Simulation summary

La2Cu3Al in #194 | vdW-DF3-opt1 | DOS within ~0.4 eV of E_F 0.516 states/eV per atom
Sr2Pt4CuAl3 in #115 | hybrid DFT (HSE06) | DOS within ~0.4 eV of E_F 0.362 states/eV per atom
TaRh4Al5 in #123, Zn_{Al} defect (site 1 of 3), 1 out of 20 | DFT (PBEsol) | DOS within ~0.4 eV of E_F 0.293 states/eV per atom
Hf2Ti3Si4 in #14, Al_{Si} defect (next to 3 Hf, 1 Si and 5 Ti), 12.5% Al substitution | DFT (PBEsol) | DOS within ~0.4 eV of E_F 0.653 states/eV per atom
V3Cu in Pm-3n, Mo substituting for V, 1 in 24 | DFT (PBEsol) | DOS within ~0.4 eV of E_F 1.355 states/eV per atom | spin polarization around the Fermi energy 3.30 % | total magnetic moment per cell 4.919 Bohr magnetons | highest spin moment of any atom 0.184 Bohr magnetons
La2Ir4GaAs3 in P-4m2 | vdW-DF2 | DOS within ~0.4 eV of E_F 0.598 states/eV per atom
beta-Mn-type Mo3Al2C, Cu_{Mo} defect, 1 out of 12 | DFT-LDA | DOS within ~0.4 eV of E_F 0.561 states/eV per atom
CaRh2GaGe in #107, Cd_{Ga} defect, 1 out of 5 | DFT (PBEsol) | DOS within ~0.4 eV of E_F 0.419 states/eV per atom
Ag12CuIn3 in #123, neutral V_{Ag} defect (site 2 of 5), 32-atom supercell | hybrid DFT (HSE06) | DOS within ~0.4 eV of E_F 0.275 states/eV per atom
C15 NbCo2, Ag_{Co} defect, 1 out of 16 | DFT (r2SCAN) | DOS within ~0.4 eV of E_F 1.407 states/eV per atom
Ga5AlSn in #123, neutral H_{i} defect, 28-atom supercell | DFT (r2SCAN) | DOS within ~0.4 eV of E_F 0.342 states/eV per atom
TiIrO4 in #31, neutral Ti_{Ir} defect, 48-atom supercell | HISS | DOS within ~0.4 eV of E_F 0.141 states/eV per atom
Y4SiPTe2 in #10, In_{Si} defect, 1 out of 4 | DFT-LDA | DOS within ~0.4 eV of E_F 0.322 states/eV per atom
Ag2CuAl2 in #160, neutral Ag_{Cu} defect, 35-atom supercell | r2SCAN+SOC | DOS within ~0.4 eV of E_F 0.276 states/eV per atom
Y2NiAl4Si2 in #12, Co_{Ni} defect, 1 out of 4 | DFT (r2SCAN) | DOS within ~0.4 eV of E_F 0.298 states/eV per atom
WMoRuNi in #25 | DFT (PBEsol) | DOS within ~0.4 eV of E_F 0.958 states/eV per atom